Simulation summary

formula  case  functional  remark  energy of adsorption, negative when adsorption is favorable [eV]
InMe3 adsorbed on α-quartz SiO2(0001) with 9.7 geminal silanols per nm²  molecular adsorption, coverage 0.70 nm⁻²  RPBE-D3//r²SCAN+rVV10  the same calculation in r2SCAN+rVV10 missed its lab check  -0.47
thiophene adsorbed on Si(100)-(2×1), with one H on each dimer atom  coverage 0.85 per nm², intact  HSE06-D3//r²SCAN+rVV10  not checked against measurements  -0.41